Crystal; Symmetry; Case; Theory; Atomic volume [A^3/atom]
Hf2Ti4NiSb; Pm; +1.6% biaxial strain in the (100) plane; hybrid DFT (HSE06); 18.0